Compound & Space group & System & Functional & Remark & Result \\
\hline
Ru2MoAl3 & #123 & - & r2SCAN & - & elastic stiffness constant C33 296.1 GPa; elastic stiffness constant C44 129.9 GPa; Hill-averaged Poisson ratio 0.277; longitudinal wave speed cL in a polycrystal 6.785 km s⁻¹; polycrystalline transverse sound velocity 3.768 km s⁻¹; Debye temperature derived from elastic moduli 519.7 K \\
Sc2Ni8ZnAu & P-4m2 & - & PET-OMat-S (machine-learned potential) & - & formation energy from the elements -0.41 eV per atom \\
C6H6N4O2 & #2 & +2% biaxial strain in the (100) plane, other dimensions held & r²SCAN+D3(BJ) & doubtful & hole effective mass (harmonic mean over directions) 5.047 m0 \\
TiAl2MnO6 & #146 & -0.5% biaxial strain in the (0001) plane & r2SCAN & not the ground state & total magnetic moment per atom 0.50 μB per atom \\
PtPdSi2 & #26 & - & TM & - & volume per atom 14.6 Å³ per atom \\
Ti2Zr2C3 & #12 & - & r2SCAN & - & minimum first-shell coordination distance d_min of Zr 2.293 angstrom; d_max from Zr to its first coordination shell 2.382 angstrom \\
Cu2Co2MoZr3 & #99 & on the lattice of Ti3MoCo2Cu2 & OFR2 & - & calculated bandgap 0.00 eV \\
V2U & #227 & - & LDA & - & calculated bandgap 0.00 eV \\